DFT results

Within PBEsol, ScAlN2 (space group R-3m) is found to have a V/N of 9.8 Å3/atom. Ge2ZrTiO6 (space group Amm2) was studied in MACE-MPA-0 (machine-learned potential), where its V/N equals 13.8 Å3/atom.